Computed values

Compound & Case & Theory & Remark & Shortest distance across the vacancy, Ga-Ga (charge state -1) [Å] \\
\hline
N vacancy near the interface of SiO2 on polar GaN surfaces & 5.9 Å deep in GaN from interface 2, the N-polar (000-1) face of GaN in contact with SiO2, 4-fold Ga coordinated & DFT-HSE06 & one site in one model & 2.68 \\